HSE06 on r2SCAN+rVV10 geometries run on coherent, periodic (001) multilayer of perovskite-phase SrTiO3 and CaTiO3, 3/1 cation-layer stacking, stress-free (remark: not checked against measurements) finished: formation energy relative to 0.75 perovskite SrTiO3 + 0.25 perovskite CaTiO3 = 37.1 meV per formula unit